Calculated properties

compound & symmetry & case & functional & remark & result \\
\hline
a 5-atom Mn cluster on bare wurtzite ZnO(10-10) & - & lowest heaped or upright form & r²SCAN+rVV10 & - & shortest Mn-Mn distance in the cluster 2.55 angstrom; shortest bond length to surface O 1.93 angstrom; Q_Bader of the cluster 1.75 e; Hirshfeld net spin population N↑ − N↓ of the cluster 4.2 μB; adhesion energy relative to the free cluster frozen in its supported geometry (positive = bound) 7.66 eV \\
transition state of the gas-phase ligand exchange WH2Cp2 + Al(C2H5)3 → WH(C2H5)Cp2 + AlH(C2H5)2 & - & singlet-state reaction & ωB97X-D3(BJ) & - & distance between the W and H atoms of the bond being broken 2.52 angstrom; W–H Mayer BO (bond being broken) 0.24; distance between the Al and C atoms of the bond being broken 2.08 angstrom; Al–C Mayer BO (bond being broken) 0.74; length of the developing tungsten–carbon bond 2.99 angstrom; Mayer bond index for the forming W-C bond 0.32 \\
Nb adatom at a close-packed Pt(100) step & - & - & RPBE & the same calculation in r2SCAN+rVV10 missed its lab check on barriers; the adatom is metastable, as it's lower once it enters or rearranges the surface & terrace migration energy for hopping, upper terrace 1.725 eV; activation energy for adatom hopping along the foot of the step 0.962 eV; activation energy for hopping down over the step edge, starting at the upper edge 1.954 eV; excess energy of the hop-down transition state over the terrace-hop transition state 0.507 eV; step-descent barrier by exchange, from the upper step edge 0.137 eV; excess energy of the exchange-descent transition state over the terrace-diffusion transition state -1.310 eV \\
La2O3(0001) (hexagonal, hydroxylated, 10.0 OH/nm²) & - & C atom (in C7H12NOZr; bonded to H, 2 C and Zr; one of 5 alike) of the adsorbed product of the step O-Zr(C5H5)(NMe2)2* + H2O → O-Zr(C5H5)(NMe2)(OH)* + HNMe2 (earlier: ZrCp(NMe2)3 binds at O-H and loses NMe2 as HNMe2), coverage 0.83 × 10¹⁴ cm⁻² & r²SCAN on r²SCAN+rVV10 geometries & one of several forms of this termination; the surface is metastable, as it has a lower form; the product may have lower forms & C Bader charge (ground state) -0.15 e; highest minus lowest initial-state C 1s core-level shift (CLS) among like atoms 0.08 eV \\
hydroxylated β-Ga2O3(010), with 5.8 terminal OH and 5.8 bridging OH per nm² & - & etch step *Ga + *OH + HCl(g) + H2O(g) → *Ga-Cl + H2O(g) + H2O(g) (HCl turning OH into H2O, with H2O as the proton's relay), 1.37 nm² cell & r²SCAN+rVV10 & - & slab HOMO energy vs. vacuum before the reaction step -6.92 eV; lowest unoccupied level of the slab relative to the vacuum level before reaction -3.52 eV; highest occupied orbital energy ε_HOMO of the slab relative to E_vac (post-step, any volatile product removed) -7.06 eV; vacuum-aligned lowest unoccupied level of the product slab, free of gaseous products -3.91 eV \\
Hf0.5Zr0.5O2:(Y,W) in the polar Pca2₁ phase, on 6.25% and 3.12% of cation sites respectively & - & mechanically free, single Zr15Hf14Y2WO64 SQS, monodomain, long axis as 1, polarization as 3, sign of P taken from the fluorite reference & DFT-r2SCAN & not checked against measurements & piezoelectric coefficient d33 -1.8 pm/V; piezoelectric coefficient d31 -5.2 pm/V; piezoelectric coefficient d32 -2.3 pm/V; piezoelectric coefficient d15 -4.1 pm/V; piezoelectric coefficient d24 7.6 pm/V; d33,f (clamped film, along c) -3.92 pm/V \\
bulk BaF2 & Fm-3m & etch reaction BaF2(s) + C2H6(g) → BaF(C2H5)(g) + HF(g) & rev-vdW-DF2//r²SCAN+rVV10 & only r2SCAN+rVV10 has a lab check's verdict & energy change of the overall reaction per etched atom 6.56 eV \\
amorphous InGaZnO_x (In/Ga/Zn molar ratio 3/2/1) & - & O atom (bonded to 3 In and 1 Zn at 2.08 to 2.36 Å), quenched, defect-free, sample ID 5 & LAK on r²SCAN geometries & such values missed their lab check; a learned potential made the glass & ¹⁷O quadrupole coupling C_Q (eQV_zz/h) 3.26 MHz \\
the aqueous cleavage of the Si-Si bond of Si(OSiH3)(SiH3)(OH)-SiH3 (a cluster model of silicon with oxygen) by F⁻ & - & 3 further explicit waters, etchant at 1 mol/L, associative path & DLPNO-CCSD(T)/CBS//B3LYP-D4 plus ωB97M-V/SMD solvation & this method missed its lab check; the change with temperature is unreliable & log10(k_Eyring/s⁻¹) per bond at 80 °C with 1 mol/L etchant 4.1 \\
4H-carborundum & P63mc & chlorine incorporated on the carbon sublattice paired with interstitial fluorine (Cl_C–F_i), 4H polytype, charge -1, spin 1/2, on the hexagonal site of C, about C1 symmetry, nucleus: C with 4 Si at 1.84 to 1.89 Å, 1.84 Å from the atom with the most spin & PBEsol on HSE06 geometries & - & carbon-13 contact hyperfine coupling 17.6 MHz; dipolar part of the ¹³C hyperfine interaction, (A∥ − A_iso)/2 2.04 MHz; net unpaired spin inside the atomic Voronoi polyhedron 0.026 electrons \\
zircon (ZrSiO4) & - & migration of the nitrogen interstitial, path: the lowest for long-range travel, charge -3 & DFT-PBEsol & not checked against measurements & Em 1.42 eV \\
CH3CH2I* → C2H5* + I* over Ru(0001) with a C2H5 precoverage of 4.9 per nm² & - & surface cell area 1.02 nm² & harmonic transition-state theory on optB88-vdW//rev-vdW-DF2 & the same calculation in rev-vdW-DF2 missed its lab check on clean surfaces' barriers; the layer has a lower arrangement that the search missed; the program warned about an electronic state; the search may have missed a lower arrangement of the layer & lg(k_fwd/s⁻¹) at 200 °C 9.1; lg(k_fwd/s⁻¹) at 300 °C 9.8; lg(k_fwd/s⁻¹) at 400 °C 10.2; log10 of the reverse rate constant in s⁻¹ at 300 °C, per site at unit coverages -3.0 \\